Calculated properties

In1 S3 Si1 in R3̄, rhombohedral by r2SCAN+rVV10 → density 3.65 g/cc, energy above the convex hull of competing phases -4 meV/atom, E_coh per atom 4.08 eV per atom
Al1 O4 P1 in Cmcm, orthorhombic by r2SCAN+rVV10 → net magnetic moment μ 0.0 μ_B/atom
O4 W1 Zn2 in C2/c, monoclinic, Sb substituting for W (SbW) by r2SCAN, against HSE06's band edges → ionization energy of the deepest defect level, measured from the nearer band edge 0.38 eV
Ba2 Ge1 Se1 in C2/m, monoclinic by HSE06 → computed band gap 0.0 eV